Simulation summary

Calculations on RuCoSi4 in R-3m (at 12 GPa) with DFT-PBE yield a relative change in volume ΔV/V0 of -5.907 %. Calculations on Ta2Nb2CN3 in P4/mmm (at 2 GPa) with DFT-r2SCAN yield a relative change in volume ΔV/V0 of -0.590 %.